DFT results

Q: What does ωB97X-D3(BJ) give for the gas-phase reaction RhCl₃ + H₂O₂ → Rh(OOH)Cl₂ + HCl (remark: a ground state's spin is unsure)?
A: The length of the reacting Rh–Cl bond in the first reactant is 2.16 angstrom, the MBO(Rh–Cl) for the reacting bond in the first reactant is 1.09 and the Hirshfeld charge of Rh in the first reactant is 0.47 e.